Simulation summary

Within PBEsol ΔSCF on r2SCAN+rVV10 geometries, a C atom (in C6H15HfN2; bonded to 3 H and N; one of 2 alike) of the adsorbed product of the step O-Hf(NEtMe)3* → O-Hf(NEtMe)(NMeCHMe)* + HNEtMe (earlier: Hf(NEtMe)4 binds at O-H and loses NEtMe as HNEtMe) on α-cristobalite SiO2(101) with 4.9 single silanols per nm² (coverage 0.61 per nm²) (remark: not checked against measurements; the product may have lower forms) is found to have an E_B(C 1s) − E_B(C 1s of C bonded to 3 H and one N in gaseous TEMAH) of -0.19 eV.